GST (0 1 0) [Cm, no. 8], 9.2 Å thick
functional: WC
remark: doubtful: it includes the strain energy of another functional's geometry
E_surf: 0.3 J m-2

Lu2IrAgBi2 [R3m], neutral Lu-on-Ir antisite, 24-atom cell, from the pure elements
functional: PET-OMat-S (machine-learned potential)
formation energy: 3.7 eV